[r2SCAN-D4//ωB97X-D3(BJ)] gaseous Cu(MeCp)2, name: bis(methylcyclopentadienyl)copper (remark: not checked against measurements; a ground state's spin is unsure): adiabatic ionization energy = 6.27 eV
[PBE0-D3(BJ)//ωB97X-D3(BJ)] gaseous AlMe2(hmds), name: (bis(trimethylsilyl)amido)dimethylaluminium (remark: not checked against measurements): adiabatic ionization energy = 7.69 eV
[CCSD(T)//ωB97X-D3(BJ)] gaseous GeF4(OH2), name: aquatetrafluorogermanium (remark: not checked against measurements; DFT may falsely share the charge between the ion's pieces): adiabatic ionization energy (the cation is in loosely held pieces) = 11.95 eV
[ωB97M-V//ωB97X-D3(BJ)] gaseous CrCp(NO), name: (cyclopentadienyl)(nitrosyl)chromium (remark: not checked against measurements; a ground state's spin is unsure): adiabatic ionization energy = 7.05 eV
[r2SCAN-D4//ωB97X-D3(BJ)] gaseous MoCl5(hmds), name: (bis(trimethylsilyl)amido)pentachloromolybdenum (remark: not checked against measurements; the ion is at best metastable): adiabatic ionization energy (the cation is rearranged) = 8.03 eV
[PBE0-D3(BJ)//ωB97X-D3(BJ)] gaseous GaCl2(hmds), name: (bis(trimethylsilyl)amido)dichlorogallium (remark: not checked against measurements): adiabatic ionization energy = 8.22 eV, adiabatic electron affinity = 1.42 eV, anion vertical detachment energy = 2.87 eV
[PBE0-D3(BJ)//ωB97X-D3(BJ)] gaseous Zn(NMe2), name: (dimethylamido)zinc (remark: not checked against measurements; the ion is at best metastable): adiabatic ionization energy = 7.14 eV
[ωB97M-V//ωB97X-D3(BJ)] gaseous Cu(Me-amd)2, name: bis(N,N'-dimethylacetamidinato)copper (remark: not checked against measurements; a ground state's spin is unsure): adiabatic ionization energy = 6.83 eV
[B2GP-PLYP-D3(BJ)//ωB97X-D3(BJ)] gaseous MnCp(CO)(SMe2), name: carbonyl(cyclopentadienyl)(dimethyl sulfide)manganese (remark: not checked against measurements; spin-contaminated; a ground state's spin is unsure): adiabatic ionization energy = 5.28 eV, adiabatic electron affinity (the anion is in loosely held pieces) = 0.06 eV
[CCSD(T)//ωB97X-D3(BJ)] gaseous BH2(NiPr2), name: (diisopropylamino)borane (remark: not checked against measurements): adiabatic ionization energy = 8.72 eV
[ωB97M-V//ωB97X-D3(BJ)] gaseous Si(OMe)2(acac), name: (acetylacetonato)dimethoxosilicon (remark: not checked against measurements): adiabatic ionization energy = 5.49 eV
[CCSD(T)//ωB97X-D3(BJ)] gaseous FeI(CO)3, name: tricarbonyliodoiron (remark: not checked against measurements; a large triples correction; a ground state's spin is unsure): adiabatic ionization energy = 7.91 eV
[r2SCAN-D4//ωB97X-D3(BJ)] gaseous Cr(CO)4(NH3), name: amminetetracarbonylchromium (remark: not checked against measurements; the double hybrid and the other functionals disagree; a ground state's spin is unsure): adiabatic ionization energy = 7.41 eV
[ωB97M-V//ωB97X-D3(BJ)] gaseous AlMe(iPr-amd), name: (N,N'-diisopropylacetamidinato)(methyl)aluminium (remark: not checked against measurements): adiabatic ionization energy = 4.61 eV